DFT results

Task: estimate the HSE result for ordered BaHf0.5Ti0.5O3 (space group Fm-3m, cubic).
Answer: calculated VBM–CBM gap 3.99 eV
In experiments on BaHf0.5Ti0.5O3 (alloy, amorphous), the optical gap is 4.6 eV (film, spectroscopic ellipsometry).

Q: What does r2SCAN+rVV10 give for Al2Ba3Si2H4 (space group R-3m, rhombohedral)?
A: The theoretical density is 3.83 g/cm³ and the cohesion energy is 3.55 eV atom⁻¹.